First-principles data

## Y6Ge2Se3S (space group P-1, triclinic), neutral Y monovacancy (next to 2 Ge, 1 S and 3 Se), calculated in a cell of 36 atoms
r²SCAN results
density of states within about 0.4 eV of the Fermi level: 0.239 states/eV per atom

## Ga2ScLa (space group P4/mmm, tetragonal)
vdW-DF results
density of states within about 0.4 eV of the Fermi level: 0.663 states/eV per atom

## Ag13Pd3 (space group Amm2, orthorhombic), Li dopant on a Pd site (next to 11 Ag and 1 Pd), 1 out of 6
LDA results
density of states within about 0.4 eV of the Fermi level: 0.270 states/eV per atom

## Zn3Cu2Hf3 (space group P-62m, hexagonal), Fe dopant on a Cu site, 1 out of 6
OFR2 results
density of states within about 0.4 eV of the Fermi level: 0.714 states/eV per atom

## AgPd14Hf (space group P4/mmm, tetragonal)
LDA results
density of states within about 0.4 eV of the Fermi level: 1.172 states/eV per atom

## Co2PtTi (space group P2_1/m, monoclinic)
PBEsol results
density of states within about 0.4 eV of the Fermi level: 1.022 states/eV per atom
spin polarisation near the Fermi level: -35.06 %
largest spin moment on one atom: 1.063 μB

## CuAl2-type In2Ag, Al dopant on an In site, 1 out of 16
LDA results
remark: doubtful
density of states within about 0.4 eV of the Fermi level: 0.362 states/eV per atom

## Os7Sc4Ge6 (space group Im-3m, cubic)
vdW-DF results
density of states within about 0.4 eV of the Fermi level: 0.724 states/eV per atom

## PdPt14Ru (space group P4/mmm, tetragonal)
SOGGA results
density of states within about 0.4 eV of the Fermi level: 1.499 states/eV per atom

## GaZn2NiIr2Zr3 (space group Cm, monoclinic), neutral Ni-on-Zn antisite defect, calculated in a cell of 27 atoms
PBEsol results
density of states within about 0.4 eV of the Fermi level: 0.682 states/eV per atom

## δ-MoC
HSE06 results
density of states within about 0.4 eV of the Fermi level: 0.474 states/eV per atom

## InPt (space group Pm-3m, cubic)
rVV10 results
density of states within about 0.4 eV of the Fermi level: 0.418 states/eV per atom